aluminum oxide (Al5O8) (P6_3mc, #186) was studied in DFT (r2SCAN), where its bulk modulus K equals 200 GPa.
Within r2SCAN+D4, copper hafnium iodide (Cu2HfI6) (P1, #1) is found to have a density ρ of 5.55 g/cm^3 and a formation energy with respect to competing phases of -3 meV per atom.
Within r2SCAN+rVV10, SbAs3 (Cm, #8) is found to have a volume of 25.5 A^3/atom.
thorium hafnium oxide (ThHfO4) (C2/c, #15) was studied in DFT (r2SCAN), where its density ρ equals 9.68 g/cm^3, its formation energy with respect to competing phases equals 52 meV per atom and its cohesive energy equals 7.89 eV per atom.
Y2Se3 (R-3m) was studied in r2SCAN+rVV10, where its net magnetization equals 0.00 μB per atom.
A neutral Sc vacancy (V_Sc) in La4Sc4AsSe10Br (P1, #1) (scandium chemical potential at its upper limit) was studied in DFT (r2SCAN), where its defect formation enthalpy ΔHf equals 4.74 eV.
Cu6Zn7Al4Se16 (P1) was studied in DFT (r2SCAN), where its bulk modulus K equals 68 GPa.
Within DFT (r2SCAN), a (11-22) slab of niobium gallium germanide (Nb5GaGe3) (P6_3/mcm, #193) is found to have a workfunction of 4.32 eV.
Within DFT (r2SCAN), intermetallic MnCo5Pt4 (C2, #5) is found to have a bulk modulus K of 210 GPa.
A (1 0 1) slab of AgBiCu15Ga8Al7Te32 (P1, #1) was studied in DFT (r2SCAN), where its surface energy γ equals 0.35 J m⁻².
Within DFT (r2SCAN), Li3Zn2Be2Al3S10 (Pna2_1, #33) is found to have an electron density-of-states effective mass of 0.44 m0, a valence-band DOS effective mass of 2.28 m0, a minimum energy separation to the next conduction band for states near the CBM of 0.00 eV, an effective electron mass mn* in the direction of lowest mass of 0.28 m0, a m*e along the heaviest axis of 0.72 m0 and an energy separation between the CBM and the opposite-spin conduction band edge of 0.00 eV.
Within r2SCAN+rVV10, intermetallic Ca3La2Co6 (R-3m, #166) is found to have a net magnetization of 0.00 μB per atom.